First-principles data

Formula; Space group; Case; Functional; Remark; Result
Ti6CrO12; P-1, triclinic; -; r2SCAN+U; -; "rms displacement at 298 K (O, a) 0.076 Å; rms displacement at 298 K (O, b) 0.076 Å; rms displacement at 298 K (O, c) 0.074 Å"
MnCoMg6O8; P4/mmm, tetragonal; at 600 K; r2SCAN+U; -; "frequency below which heat is carried in 100 nm grains (50%) 142 cm-1; frequency below which heat is carried in 100 nm grains (90%) 361 cm-1"
Mg3CaCs4F12; R-3m, rhombohedral; at 300 K; DFT (r2SCAN); -; "frequency below which heat is carried in 100 nm grains (50%) 47 cm-1; frequency below which heat is carried in 100 nm grains (90%) 241 cm-1"
ordered Ge0.5Si0.5As0.5P0.5; P3m1, trigonal; -; r2SCAN+rVV10 and r2SCAN; signs depend on the cell's orientation; "piezoelectric strain coefficient (d15) 4.4 pC/N; piezoelectric strain coefficient (d22) 1.4 pC/N; piezoelectric strain coefficient (d31) -0.4 pC/N; piezoelectric strain coefficient (d33) 1.6 pC/N"
L12 HfAl3; Pm-3m; -; PBEsol with spin–orbit coupling; -; phonon energy below which half of the resistivity at 77 K lies 13 meV
SnHfMnO6; P42nm, tetragonal; -; r2SCAN+U and HSE06; signs depend on the cell's orientation; "piezoelectric strain coefficient (d15) 0.4 pC/N; piezoelectric strain coefficient (d31) 0.4 pC/N; piezoelectric strain coefficient (d33) -0.6 pC/N"
alpha-zinc diphosphide; -; -; DFT (r2SCAN); -; mean longitudinal polar phonon 33 meV
ErLiS2; R-3m, rhombohedral; -; DFT (r2SCAN); -; "rms displacement along one axis at 298 K (Li) 0.187 Å; rms displacement along one axis at 298 K (Er) 0.086 Å; rms displacement along one axis at 298 K (S) 0.088 Å"
Tl6TeO12; R-3, rhombohedral; at 600 K; DFT (r2SCAN); -; "lattice thermal conductivity (a) 1.7 W/(m K); lattice thermal conductivity (b) 1.7 W/(m K); lattice thermal conductivity (c) 1.6 W/(m K)"
URh2O6; P42/mnm, tetragonal; -; DFT (r2SCAN); -; volume 11.8 Å³/atom
AgInSnS4; Imma; electrons; r2SCAN with spin–orbit coupling; The undoped crystal's own electrons and holes change the coefficient by 10 μV/K or more up to 10¹⁸ per cm³ at 900 K, and the second set's often at heavier doping and lower temperature too. Those values hang on the gap, and on giving electrons and holes the same relaxation time. r2SCAN usually makes a gap too narrow. HSE06 gives these bands a gap of 1.45 eV; "Seebeck coefficient at 300 K (doping 1e+18 per cm³) -272 μV/K; Seebeck coefficient at 300 K (doping 1e+19 per cm³) -109 μV/K; Seebeck coefficient at 300 K (doping 1e+20 per cm³) -47 μV/K"
HoNaSe2; R-3m, rhombohedral; -; r2SCAN+rVV10; -; "vibrational free energy (50 K) 24 meV/atom; vibrational free energy (100 K) 19 meV/atom; vibrational free energy (200 K) -4 meV/atom; vibrational free energy (298 K) -38 meV/atom; vibrational free energy (600 K) -187 meV/atom; vibrational free energy (1000 K) -445 meV/atom"